Calculated properties

Crystal & Space group & System & Method & Remark & Result \\
\hline
In2RhLi & Fm-3m & single-crystalline, specularity parameter p = 0, average over crystal orientations & r2SCAN + a Boltzmann size-effect model & not checked against measurements; its bulk resistivity comes from a calculation that missed its lab check & thin-film resistivity at 295 K and 5 nm thickness 17.4 μΩ·cm; thin-film resistivity at 295 K and 10 nm thickness 13.1 μΩ·cm; thin-film resistivity at 295 K and 20 nm thickness 10.8 μΩ·cm; thin-film resistivity at 295 K and 50 nm thickness 9.37 μΩ·cm \\
full-Heusler Ga2IrLi & - & J ⟂ [10-1] within the (111) surface plane, single crystal, Fuchs-Sondheimer-type diffuse surfaces with p = 0 & r2SCAN + a Boltzmann size-effect model & not checked against measurements; its bulk resistivity comes from a calculation that missed its lab check & thin-film resistivity at 295 K and 5 nm thickness 25.5 μΩ·cm; thin-film resistivity at 295 K and 10 nm thickness 21.4 μΩ·cm; thin-film resistivity at 295 K and 20 nm thickness 19.3 μΩ·cm \\
L12 Sn3La & Pm-3m & single-crystalline, (001) top surface, I ∥ [100], specularity parameter p = 0 at all surfaces & r2SCAN + a Boltzmann size-effect model & not checked against measurements; its bulk resistivity comes from a calculation that missed its lab check; the lattice has imaginary phonons at 295 K in one or more functionals & thin-film resistivity at 295 K and 5 nm thickness 37.0 μΩ·cm; thin-film resistivity at 295 K and 10 nm thickness 31.7 μΩ·cm; thin-film resistivity at 295 K and 20 nm thickness 29.1 μΩ·cm \\